DFT results

1. monoclinic HfO2 [P2_1/c], N at an interstitial site paired with a Sn dopant on a Hf site, charge 0, spin 1/2, about C1 symmetry, nucleus: Hf with 6 O at 2.03 to 2.23 Å and 1 N at 2.41 Å, 2.41 Å from the atom with the most spin: PBEsol on HSE06 geometries (remark: the isotropic part lacks core polarization) isotropic component of the ¹⁷⁷Hf hyperfine tensor 41.7 MHz, axial part (A∥ − A_iso)/2 of the ¹⁷⁷Hf hyperfine tensor 5.60 MHz